First-principles data

Q: What does GLLB-SC give for GaScAl2O6 (R3) (remark: doubtful)?
A: The reciprocal of the direction-averaged inverse hole effective mass is 2.001 mₑ.

Q: What does GGA-PBE give for gamma-germanium nitride (under uniaxial strain of +1% in the [110] direction) (remark: doubtful)?
A: The reciprocal of the direction-averaged inverse hole effective mass is 0.789 mₑ.

Task: estimate the LDA result for PbCd₂F₆ (#139).
Answer: reciprocal of the direction-averaged inverse hole effective mass 3.785 mₑ

Q: What does GGA-PBEsol give for In₃GaO₆ (#146) (under biaxial strain of -2.4% in the (0001) plane, other dimensions fixed) (remark: doubtful)?
A: The reciprocal of the direction-averaged inverse hole effective mass is 1.828 mₑ.

Q: What does vdW-DF-cx give for Na₂H₃CO₄F (#11) (biaxially strained by +1% in the (010) plane) (remark: doubtful)?
A: The reciprocal of the direction-averaged inverse hole effective mass is 6.075 mₑ.

Task: estimate the GGA-PBE result for wurtzite GaN (P63mc) (+1.5% biaxial strain in the (0001) plane, other dimensions held).
Answer: reciprocal of the direction-averaged inverse hole effective mass 0.343 mₑ, ΔE vs. the undeformed cell 6.964 meV per atom and mean biaxial stress (tension positive) 6.097 GPa
Experimentally, unstrained GaN (hexagonal, P63mc) has a hole mass of 0.8 m_e (300 K).

Task: estimate the GGA-PBEsol result for Zr₃TiO₈ (#121) (under biaxial strain of +2% in the (110) plane, other dimensions fixed).
Answer: reciprocal of the direction-averaged inverse hole effective mass 1.721 mₑ and mean biaxial stress (tension positive) 7.047 GPa

Q: What does GGA-PBEsol give for Hf₂SnGeO₈ (#65) (biaxially strained by +1.5% in the (010) plane)?
A: The reciprocal of the direction-averaged inverse hole effective mass is 1.737 mₑ, the ΔE vs. the undeformed cell is 9.060 meV per atom and the mean biaxial stress (tension positive) is 8.455 GPa.

Task: estimate the r²SCAN result for Ga₂AlP₃ (#119).
Answer: reciprocal of the direction-averaged inverse hole effective mass 0.272 mₑ, G_Hill 55.52 GPa, Young's modulus E in the Hill approximation 137.8 GPa, c11 172.8 GPa and c12 30.65 GPa

Task: estimate the GGA-PBE result for lanthanum tantalate (#115) (remark: doubtful).
Answer: reciprocal of the direction-averaged inverse hole effective mass 6.258 mₑ

Q: What does GGA-PBE give for ScNbO4 (Cmmm) (+1.2% shear strain between [100] and [001])?
A: The reciprocal of the direction-averaged inverse hole effective mass is 2.021 mₑ.

Task: estimate the LDA result for a sheet of SnGeSe2 (+1.2% biaxial strain in its plane).
Answer: reciprocal of the direction-averaged inverse hole effective mass 0.206 mₑ, ΔE vs. the undeformed cell 2.233 meV per atom and mean in-plane 2D stress (positive = tensile) 1.446 N/m

Q: What does r²SCAN give for α-lead(II) oxide?
A: The reciprocal of the direction-averaged inverse hole effective mass is 2.710 mₑ.

Q: What does LDA give for SnGeS₂ (#31) ([001]–[100] shear strain: +5.4%)?
A: The reciprocal of the direction-averaged inverse hole effective mass is 0.311 mₑ.

Q: What does LDA give for Mo₃WS₈ (#44) (under uniaxial strain of +1% in the [100] direction)?
A: The reciprocal of the direction-averaged inverse hole effective mass is 0.626 mₑ, the ΔE vs. the undeformed cell is 1.232 meV per atom and the uniaxial tensile stress (negative in compression) is 2.277 GPa.

Task: estimate the LDA result for Sc₃InN₄ (#12) (biaxially strained by -1% in the (001) plane).
Answer: reciprocal of the direction-averaged inverse hole effective mass 0.567 mₑ

Task: estimate the r²SCAN result for CdZn2Te3 (C2221) (+0.75% biaxial strain in the (100) plane).
Answer: reciprocal of the direction-averaged inverse hole effective mass 0.265 mₑ, ΔE vs. the undeformed cell 0.517 meV per atom and mean biaxial stress (tension positive) 0.408 GPa

Q: What does GGA-PBEsol give for indium monosulfide (#140) (lattice fixed to that of InSe) (remark: doubtful: the gap is so narrow that the bands may be inverted)?
A: The reciprocal of the direction-averaged inverse hole effective mass is 0.523 mₑ.

Task: estimate the r²SCAN result for TaNO (C2/m) (remark: doubtful).
Answer: reciprocal of the direction-averaged inverse hole effective mass 1.145 mₑ

Q: What does r²SCAN+D3(BJ) give for bismuth oxide iodide (#62)?
A: The reciprocal of the direction-averaged inverse hole effective mass is 0.793 mₑ.

Q: What does GGA-PBE give for GeSi₉ (#160) (under uniaxial strain of +2% in the [1-100] direction)?
A: The reciprocal of the direction-averaged inverse hole effective mass is 0.200 mₑ, the ΔE vs. the undeformed cell is 3.877 meV per atom and the uniaxial tensile stress (negative in compression) is 3.034 GPa.

Q: What does GGA-PBEsol give for ZnLa₂O₄ (#139)?
A: The reciprocal of the direction-averaged inverse hole effective mass is 0.673 mₑ, the G_Hill is 61.36 GPa, the Young's modulus E in the Hill approximation is 162.4 GPa, the c11 is 250.2 GPa and the c12 is 85.26 GPa.

Task: estimate the r²SCAN+D4 result for rocksalt calcium selenide (under 0.5 GPa pressure).
Answer: reciprocal of the direction-averaged inverse hole effective mass 0.425 mₑ

Task: estimate the r²SCAN result for HfTiO4 (Pmmm) (-1.5% uniaxial strain along [010]).
Answer: reciprocal of the direction-averaged inverse hole effective mass 2.033 mₑ, ΔE vs. the undeformed cell 3.671 meV per atom and uniaxial tensile stress (negative in compression) -6.625 GPa